bixbyite In2O3 (space group Ia-3), Ir on In's site, charge +2, spin 1, on the In site with 6 O at a mean 2.18 Å, about Ci symmetry, nucleus: In with 6 O at 2.12 to 2.28 Å, 3.37 Å from the atom with the most spin, mean of 2 alike / DD-PBE0 on HSE06 geometries / e²Qq/h of ¹¹⁵In: 160 MHz / net unpaired spin inside the atomic Voronoi polyhedron: -0.001 electrons
InGaZnO4 (space group P2/m), Rh on Ga's site, Ga and Zn ordered in rows, charge 0, spin 1, about Cs symmetry, nucleus: In with 6 O at 2.16 to 2.24 Å, 3.67 Å from the atom with the most spin / PBEsol on HSE06 geometries / e²Qq/h of ¹¹⁵In: 191 MHz / net unpaired spin inside the atomic Voronoi polyhedron: 0.001 electrons
m-HfO2, F_O–In_Hf complex, charge +1, spin 1/2, on the O site with 3 Hf at a mean 2.08 Å, about C1 symmetry, nucleus: In with 6 O at 2.09 to 2.31 Å and 1 F at 2.38 Å, part of the defect, 2.2 Å from the atom with the most spin / HSE06 / e²Qq/h of ¹¹⁵In: 115 MHz / EFG asymmetry parameter η: 0.82 / net unpaired spin inside the atomic Voronoi polyhedron: -0.004 electrons / s contribution to the site's PAW-sphere spin magnetisation: -0.003 electrons / p-projected spin magnetization within the atom's PAW sphere: -0.005 electrons / d contribution to the site's PAW-sphere spin magnetisation: 0.001 electrons